Computed values

1. one Mg atom on a free-standing trigonal-prismatic (1H) MoSe$_{2}$ monolayer missing one Se atom from its upper face, deposited from above, final relaxed position, 80 atoms in the periodic sheet: HSE06+rVV10 on r²SCAN+rVV10 geometries E$_{HOMO}$ − E$_{vac}$ (atom side) -5.38 eV, LUMO energy relative to the vacuum level on the atom's side -3.92 eV